compound  space group  method  result
VZn3  P4/mmm  r2SCAN  imaginary part of the interband dielectric function at 3 eV 13; imaginary part of the interband dielectric function at 5 eV 11
monoclinic AgPdSe3  C2/m  r2SCAN  4d orbital population per Ag atom (occupied states) 9.8; Ag 4d-band center vs. E_F (occupied states) -4.03 eV; 4d orbital population per Pd atom (occupied states) 8.9; Pd 4d-band center vs. E_F (occupied states) -3.62 eV; 4p orbital population per Se atom (occupied states) 4.3; Se 4p-band center vs. E_F (occupied states) -3.74 eV
triclinic C11H9CuIN3O  P-1  r2SCAN+rVV10  n-type DOS effective mass 3.9 m_0; electron effective density of states (Nc) at room temperature 1.9e+20 cm^-3; gap to the next-higher conduction band 0.04 eV; density-of-states mass m_d* for holes 21 m_0; valence band effective density of states N_v at room temperature 2.4e+21 cm^-3; energy separation between the two highest valence bands 0.24 eV
triclinic MnFe3V2(PO4)6  P1  r2SCAN+U  stiffness coefficient c45 -1.4 GPa; stiffness coefficient c46 6.4 GPa; stiffness coefficient c56 15.6 GPa